Calculated properties

When the (112) Ba₃InSe₄Cl surface (No. 140) (a half-occupied layer of In₂Cl₂ termination above Se, from the bulk band edges) is calculated with HSE06 hybrid DFT, the ionization potential is 5.99 eV.

When a (100)-oriented surface of thallium titanium oxide (Tl₂TiO₃) (No. 62) (O termination above TlO, from the bulk band edges) is calculated with r2SCAN meta-GGA, the ionization potential is 5.04 eV.

We ran r2SCAN+rVV10 on the (1-10) surface of C5H16Cl2MgO9P2 (P-1) (ending in H (out of H2O3) over 2 H (out of H3Cl), H (out of HO), C (out of CHP2O), H (out of H2O), C (out of CH), 2 H (out of H2O2), C (out of CH), H (out of 3 H), CO, 2 H (out of 3 H), H (out of CH), 2 O (out of H2O2), H (out of CH), HO (out of H2O), HP2O (out of CHP2O), HOCl (out of H4OCl), HO3 (out of H2O3) and CCl, from the bulk band edges) and found that its ionization potential is 6.41 eV.

We ran HSE06 hybrid DFT on the (010) Ag₃Cu₃P₂S₈ surface (No. 1) (2 S termination above AgCu, from the bulk band edges) and found that its ionization potential is 5.87 eV.

When the (110) surface of Ta2Pt3S8 (Pbam) (ending in Pt over S, S and Ta, from the bulk band edges) is calculated with r2SCAN meta-GGA, the ionization potential is 5.60 eV.

We ran HSE06 hybrid DFT on the (021) surface of BaAs2O6 (C2/c) (ending in 3 O over O, from the bulk band edges) and found that its ionization potential is 8.38 eV.

When the (100) surface of Cs2Te2 (Pbam) (ending in Cs over Te, from the bulk band edges) is calculated with HSE06 hybrid DFT, the ionization potential is 2.59 eV.

When the (100) AgNbO(SeO₃)₂ surface (No. 63) (Se termination above O, from the bulk band edges) is calculated with HSE06 hybrid DFT, the ionization potential is 5.83 eV.